First-principles data

According to r2SCAN+rVV10, the etch step *RhF3 + *F → RhF4(g) (the Rh is an adatom, and takes F from the terrace) on Rh(111) with 4.0 F per nm² on its terrace (0.99 nm² cell) (remark: r2SCAN+rVV10's magnetism here may be an artefact) has a Rh-F distance at the transition state (a bond that the reaction forms) of 2.62 Å, a Rh-F distance at the transition state (a bond that the reaction breaks, shortest of 3) of 2.63 Å, a Rh-F distance at the transition state (a bond that the reaction breaks, longest of 3) of 4.76 Å and a lower bound on the transition state's imaginary frequency of 121 cm-1.